DFT results

α-germanium monoselenide, interstitial C (Cᵢ) / r2SCAN+rVV10 / Bader charge on C for defect charge state q = +2 -1.02 e / Bader charge on C for defect charge state q = +1 -1.07 e / Bader charge on C for defect charge state q = 0 -1.14 e / Bader charge on C for defect charge state q = -1 -1.17 e / Bader charge on C for defect charge state q = -2 -1.22 e
rhombohedral BaTiO3 in R3m, C on Ba's site / r²SCAN / Bader charge on C for defect charge state q = +2 2.29 e / Bader charge on C for defect charge state q = 0 1.13 e
aluminum nitride (AlN), Al-site C (C_Al) / r²SCAN / Bader charge on C for defect charge state q = +1 1.01 e / Bader charge on C for defect charge state q = 0 0.83 e / Bader charge on C for defect charge state q = -1 0.19 e
Ge₄Se₃S in P1̄, Ge-site C (C_Ge), ordered compound, not a random alloy, Wyckoff site 2i, 3 × Se at d_avg = 2.55 Å / r2SCAN+rVV10 / Bader charge on C for defect charge state q = +2 -0.62 e / Bader charge on C for defect charge state q = +1 -0.59 e / Bader charge on C for defect charge state q = 0 -0.49 e
C interstitial in an electrode/dielectric/electrode stack of (001)-oriented monoclinic HfO₂ between Ti₃AlC(001), in the outermost atomic layer of the electrode at interface 1, areal density 7.5×10¹³ cm⁻² / PBEsol (remark: one site in one model) / Bader charge of the C atom -2.42 e
C_N defect in an MIM stack of orthorhombic Hf₀.₅Zr₀.₅O₂ between TiN(111) electrodes with an excess of 5.6 O/nm², 1.1 Å deep in the electrode from interface 1, site with 6 Ti nearest neighbours, areal density 6.3×10¹³ cm⁻² / PBEsol (remark: one site in one model) / Bader charge of the C atom -1.91 e
indium(III) phosphide (InP), interstitial C (Cᵢ) / r2SCAN+rVV10 (remark: this charge state isn't settled) / Bader charge on C for defect charge state q = +2 -1.54 e / Bader charge on C for defect charge state q = 0 -1.56 e
2H-WS2 in P63/mmc, C on W's site / r2SCAN+rVV10 (remark: this charge state isn't settled) / Bader charge on C for defect charge state q = -2 -0.44 e
alpha-stannous oxide in P4/nmm, interstitial C (Cᵢ) / r2SCAN+rVV10 (remark: this charge state isn't settled) / Bader charge on C for defect charge state q = +2 1.23 e
rutile SnO2 in P42/mnm, C on Sn's site / r²SCAN (remark: this charge state isn't settled) / Bader charge on C for defect charge state q = +2 2.33 e
C adatom on a freestanding InSe monolayer / HSE06 (remark: the same atoms are lower as another defect; such sites, shapes and spins missed their lab check) / QB(C) at q = +1 -0.79 e / M_tot (spin only, q = 0) 0.0 Bohr magnetons / C–Se bond length to the nearest neighbor (q = 0) 1.80 Å / C atom height h relative to the outer atomic plane of the sheet at charge 0 0.04 Å / QB(C) at q = 0 -0.77 e / M_tot (spin only, q = -1) 1 Bohr magnetons